formula, case, theory, remark, harmonic wavenumber [cm-1]
low-cristobalite SiO₂(101) (single-silanol coverage: 4.9 nm⁻²), "band of the bend of OH bonded to Si (mixed with the Si-O stretch of OH bonded to Si; the 2nd highest in wavenumber of 3 such; one mode per cell) at the reacting site before the step Zr-O-H* + HfCl4 → Zr-O-HfCl3* + HCl (earlier: ZrCl4 binds at O-H and loses Cl as HCl, then H2O replaces the grafted group's Cl with OH, releasing HCl (three times)), 1.6 nm² surface cell", rev-vdW-DF2, such values missed their lab check in r2SCAN+rVV10, 978
β-Si3N4(0001) with 6.0 NH2 and 6.0 NH per nm², "gain peak (mostly the antisymmetric N-H stretch of hydrogen-bonded NH2 bonded to Si) in the infrared difference spectrum (after less before, reacting groups only, field normal to the surface, 20 cm-1 line width) of the step Ru(chd)(CO)3 → Ru(chd)(CO)2* + CO (chd = 1,3-cyclohexadiene), 1.5 nm² cell", r2SCAN+rVV10, such values missed their lab check in r2SCAN+rVV10; the product may have lower forms, 3642
clean GaN(101̄0), "gain peak (mostly the antisymmetric C-H stretch of CH3 bonded to N; the 2nd highest in wavenumber of 3 such) in the infrared difference spectrum (after less before, reacting groups only, field normal to the surface, 20 cm-1 line width) of the step Hf(NMe2)4 → Hf(NMe2)3* + NMe2*, 1.0 nm² surface cell", r2SCAN+rVV10, the product may have lower forms, 3015